First-principles data

## WSTe (space group C2/m)
rVV10 results
density of states within about 0.2 eV of the Fermi energy: 0.374 states/eV per atom

## WAs2 (space group C2/m), +2% [010] uniaxial strain
OFR2 results
density of states within about 0.2 eV of the Fermi energy: 0.414 states/eV per atom
energy relative to the unstrained structure: 3.745 meV atom⁻¹
axial stress under uniaxial loading (tensile positive): 3.418 GPa

## Hf2CuC (space group P6_3/mmc)
DFT-r2SCAN results
density of states within about 0.2 eV of the Fermi energy: 0.619 states/eV per atom

## NbRh (space group P4/mmm), sheared by +2.4% between the [100] and [001] axes
DFT-PBEsol results
density of states within about 0.2 eV of the Fermi energy: 0.812 states/eV per atom
average Fermi velocity: 6.107 10⁵ m/s
energy relative to the unstrained structure: 3.159 meV atom⁻¹
shear stress: 2.749 GPa